Computed values

DFT-r2SCAN gives BaHgO2 in R-3m (-1.5% biaxial strain in the (0001) plane, other dimensions held) an energy relative to the unstrained cell of 3.879 meV/atom and a mean in-plane stress, positive in tension of -1.513 GPa. PET-OMAD-S (machine-learned potential) predicts that zinc-blende CdTe in F-43m (+1.5% biaxial strain in the (001) plane) has an energy relative to the unstrained cell of 1.800 meV/atom and a mean in-plane stress, positive in tension of 0.581 GPa. DFT-PBE gives tetragonal ZrO2 (uniaxial [110] strain of +2%) an energy relative to the unstrained cell of 5.360 meV/atom and a uniaxial stress, positive in tension of 7.694 GPa. PET-OMAD-S (machine-learned potential) predicts that ScInN2 in P4/mmm (+1.8% shear strain between [001] and [110]) has an energy relative to the unstrained cell of 1.485 meV/atom and a shear stress of 2.179 GPa. SevenNet-0 (machine-learned potential) gives cubic LaH2 (+2% (001) biaxial strain) an energy relative to the unstrained cell of 2.422 meV/atom and a mean in-plane stress, positive in tension of 1.320 GPa. PET-MAD-S 1.6+D3(BJ) (machine-learned potential) predicts that MgZnSe2 in P3m1 (+2% biaxial strain in the (0001) plane) has an energy relative to the unstrained cell of 5.921 meV/atom and a mean in-plane stress, positive in tension of 1.905 GPa. DFT-PBE gives LiBC in P63/mmc (+1% uniaxial strain along [1-100], other dimensions held) an energy relative to the unstrained cell of 1.406 meV/atom and a uniaxial stress, positive in tension of 6.213 GPa. DFT (LDA) predicts that tetragonal GaBAs2 in P-4m2, No. 115 (-1.2% (001) biaxial strain) has an energy relative to the unstrained cell of 3.095 meV/atom and a mean in-plane stress, positive in tension of -2.365 GPa. DFT-PBE gives trigonal BeZnS2 in P3m1, No. 156 (+3% (0001) biaxial strain) an energy relative to the unstrained cell of 14.57 meV/atom and a mean in-plane stress, positive in tension of 4.512 GPa. GFN1-xTB (tight binding) gives GeSiC2 in R3m (-1.2% biaxial strain in the (11-20) plane) an energy relative to the unstrained cell of 4.555 meV/atom and a mean in-plane stress, positive in tension of -5.064 GPa. WC predicts that half-Heusler ScNiSb in F-43m (-1.2% uniaxial strain along [001]) has an energy relative to the unstrained cell of 1.786 meV/atom and a uniaxial stress, positive in tension of -2.458 GPa. rSCAN predicts that wurtzite BP (-1.2% (11-20) biaxial strain) has an energy relative to the unstrained cell of 5.141 meV/atom and a mean in-plane stress, positive in tension of -5.912 GPa.